Hf₂ZrSn (P4/mmm) by r2SCAN -> E_f -0.30 eV atom⁻¹